Simulation summary

With r2SCAN+rVV10, we obtain for a (10-1) slab of C12H14N2NiO4 (C2/c) (outermost layer half a plane of H, subsurface 0.5 H (out of C2H), half a plane of H, half a plane of N, half a plane of C, half a plane of CH, half a plane of H, half a plane of H, H, H, half a plane of CH, half a plane of C, half a plane of N, half a plane of H, C2H0.5 (out of C2H), O, half a plane of H and O) an occupied surface-state energy referenced to the valence band top of 0.39 eV, an energy separation of unfilled surface states below the conduction-band bottom of 0.49 eV and an isotropic surface stress f (tensile positive) of -0.1 N/m.